Formula; Symmetry; System; Method; Result
HfBiTe; -; two-dimensional (2D) nanosheet; N12-SX; calculated band-gap energy 0.00 eV
orthorhombic Sc6Ru4FeCo; #47; superlattice, 1/1 stacking; DFT-PBEsol; "crystal density 6.995 g/cc; mean nearest-neighbor separation 2.707 Å; lattice parameter along the a axis 3.164 Å; lattice parameter b 4.436 Å; lattice parameter c 13.34 Å; average distance d_avg from Co to the 8 nearest atoms 2.712 Å"